DFT-PBEsol predicts that Ag$_{4}$Cd$_{2}$CS$_{2}$ [P4/mmm] (pressure: 1.5 GPa) (remark: doubtful) has a density of states N(E) averaged over approximately E$_{F}$ ± 0.2 eV of 0.327 states/eV per atom.

DFT-PBEsol gives CsCl-type AuMg (under uniaxial strain of +2.4% in the [001] direction) a density of states N(E) averaged over approximately E$_{F}$ ± 0.2 eV of 0.288 states/eV per atom and an avg. Fermi velocity v$_{F}$ of 13.35 10⁵ m/s.

DFT-PBE predicts that PtNi$_{3}$ [Pm$\bar{3}$m] (cell parameters taken from MnNi$_{3}$) has a density of states N(E) averaged over approximately E$_{F}$ ± 0.2 eV of 1.555 states/eV per atom, a spin polarisation of the electronic states near the Fermi level of -53.22 % and a largest single-site spin moment (m$_{max}$) of 0.576 μB.

LAK predicts that Ni$_{4}$HgGe [P$\bar{6}$m2] has a density of states N(E) averaged over approximately E$_{F}$ ± 0.2 eV of 0.661 states/eV per atom.

PBE+D3(BJ) predicts that Ag$_{2}$CuSn [Pmm2] has a density of states N(E) averaged over approximately E$_{F}$ ± 0.2 eV of 0.277 states/eV per atom.

rev-vdW-DF2 predicts that TiMoCN [P3m1] (cell parameters taken from ZrMoCN) has a density of states N(E) averaged over approximately E$_{F}$ ± 0.2 eV of 1.023 states/eV per atom and an avg. Fermi velocity v$_{F}$ of 2.215 10⁵ m/s.

r²SCAN+rVV10 gives TaTi$_{3}$Si$_{4}$ [Pm] a density of states N(E) averaged over approximately E$_{F}$ ± 0.2 eV of 0.455 states/eV per atom.

DFT-PBEsol gives Ca2FeSnO6 [P4/mmm] (on the lattice of Sr2FeSnO6) (remark: doubtful) a density of states N(E) averaged over approximately E$_{F}$ ± 0.2 eV of 0.107 states/eV per atom and a spin polarisation of the electronic states near the Fermi level of -15.10 %.

DFT (LDA) predicts that an atomically thin sheet of TaSnS$_{4}$ (uniaxial strain of -1.5% in the sheet plane, transverse to the shortest primitive vector) has a density of states N(E) averaged over approximately E$_{F}$ ± 0.2 eV of 0.423 states/eV per atom, a strain energy of 1.768 meV atom⁻¹ and a uniaxial membrane stress (negative in compression) of -1.140 N/m.

PBE+D3(BJ) predicts that Hf$_{2}$SSe$_{2}$Te [P3m1] ((0001)-plane biaxial strain: -2.4%) has a density of states N(E) averaged over approximately E$_{F}$ ± 0.2 eV of 0.241 states/eV per atom, a strain energy of 12.86 meV atom⁻¹ and an avg. in-plane stress (+ = tension) of -3.467 GPa.

DFT-r2SCAN predicts that FeCo$_{7}$ [P4/mmm] (under uniaxial strain of -1.5% in the [100] direction) has a density of states N(E) averaged over approximately E$_{F}$ ± 0.2 eV of 0.678 states/eV per atom, a spin polarisation of the electronic states near the Fermi level of -64.08 % and a largest single-site spin moment (m$_{max}$) of 2.813 μB.

GFN1-xTB (tight binding) gives GeSi$_{4}$C$_{5}$ [Cm] ((100)-plane biaxial strain: +4.5%) a density of states N(E) averaged over approximately E$_{F}$ ± 0.2 eV of 0.104 states/eV per atom, a strain energy of 18.96 meV atom⁻¹ and an avg. in-plane stress (+ = tension) of 4.854 GPa.

DFT-PBEsol predicts that HfNbMo$_{2}$C$_{2}$ [P3m1] has a density of states N(E) averaged over approximately E$_{F}$ ± 0.2 eV of 0.446 states/eV per atom, a direction-averaged Drude plasma frequency of 3.230 eV, an intraband plasma frequency ω$_{p}$ (E ∥ ab) of 3.443 eV, a free-carrier plasma energy in the c direction of 2.756 eV, a directionally averaged resistivity–mean free path product of 19.75 10⁻¹⁶ Ω m² and a basal-plane ρλ of 16.96 10⁻¹⁶ Ω m².

AM05 predicts that YLi$_{2}$B$_{2}$C [I4/mmm] (cell parameters taken from YNi$_{2}$B$_{2}$C) has a density of states N(E) averaged over approximately E$_{F}$ ± 0.2 eV of 0.295 states/eV per atom.

r²SCAN+rVV10 gives CdSn3O4 [P4mm] a density of states N(E) averaged over approximately E$_{F}$ ± 0.2 eV of 0.056 states/eV per atom.

DFT-PBE predicts that antiperovskite ZnCNi$_{3}$ (cell parameters taken from MgCNi$_{3}$) has a density of states N(E) averaged over approximately E$_{F}$ ± 0.2 eV of 0.862 states/eV per atom and a largest single-site spin moment (m$_{max}$) of 0.000 μB.

revPBE predicts that PtNiGe$_{2}$ [Pmc2$_{1}$] (under uniaxial strain of +2.4% in the [010] direction) has a density of states N(E) averaged over approximately E$_{F}$ ± 0.2 eV of 0.302 states/eV per atom.

DFT-PBEsol predicts that NiPd [R-3m] has a density of states N(E) averaged over approximately E$_{F}$ ± 0.2 eV of 1.679 states/eV per atom, an avg. Fermi velocity v$_{F}$ of 2.806 10⁵ m/s, a spin polarisation of the electronic states near the Fermi level of -78.81 % and a largest single-site spin moment (m$_{max}$) of 0.858 μB.

rev-vdW-DF2 gives TaMoSTe$_{3}$ [P3m1] (under uniaxial strain of -2.4% in the [1$\bar{1}$00] direction) a density of states N(E) averaged over approximately E$_{F}$ ± 0.2 eV of 0.612 states/eV per atom, a strain energy of 5.592 meV atom⁻¹ and an applied uniaxial stress (σ > 0 for tension) of -2.988 GPa.

DFT-PBE gives Ta$_{4}$C$_{3}$N [Pm$\bar{3}$m] (remark: doubtful) a density of states N(E) averaged over approximately E$_{F}$ ± 0.2 eV of 0.334 states/eV per atom.

WC gives InSnTe$_{2}$ [P4/mmm] ((001)-plane biaxial strain: -1%) (remark: doubtful) a density of states N(E) averaged over approximately E$_{F}$ ± 0.2 eV of 0.408 states/eV per atom.

DFT (LDA) gives NbSSe [P-6m2] a density of states N(E) averaged over approximately E$_{F}$ ± 0.2 eV of 0.853 states/eV per atom.

DFT (LDA) predicts that Hf2MoN3 [P-3m1] has a density of states N(E) averaged over approximately E$_{F}$ ± 0.2 eV of 0.441 states/eV per atom.

LAK predicts that Ti$_{4}$Si$_{3}$Ge [P2/m] has a density of states N(E) averaged over approximately E$_{F}$ ± 0.2 eV of 0.465 states/eV per atom.